Ga4Mo2Ti5Hf (C2/m) was studied in PET-OMAD-S (machine-learned potential), where its lowest optical phonon at the zone centre (negative if imaginary) equals 71.18 cm⁻¹.